Simulation summary

According to r²SCAN, Y2NiPt3Al2 (P3m1) has an Y 4d orbital occupancy per atom of 2.0, a barycentre of the filled part of the Y 4d band referenced to the Fermi energy of -2.77 eV, a Ni 3d orbital occupancy per atom of 8.9, a barycentre of the filled part of the Ni 3d band referenced to the Fermi energy of -1.49 eV, a Pt 5d orbital occupancy per atom of 9.0 and a barycentre of the filled part of the Pt 5d band referenced to the Fermi energy of -3.68 eV.